Computed values

diamond-cubic Ge in Fd-3m, Mn on Ge's site, neutral, 3 unpaired electrons; r²SCAN; distance from Mn to Ge (the nearest Ge): 2.43 Å; stretching force constant between Mn and Ge (the nearest Ge): 7.3 eV/Å²; distance from Mn to Ge (the 2nd to 4th nearest Ge): 2.46 Å; stretching force constant between Mn and Ge (the 2nd to 4th nearest Ge): 5.7 eV/Å²